DFT results

Pt3PdGeSi3 (space group Pm), +1.5% biaxial strain in the (010) plane by PET-OMAD-S (machine-learned potential) => elastic strain energy 3.258 meV atom⁻¹, average in-plane normal stress (+ tensile, − compressive) 2.297 GPa
HfS2, sheet by HSE06 => calculated lowest direct band-gap energy E$_{dir}$ 2.989 eV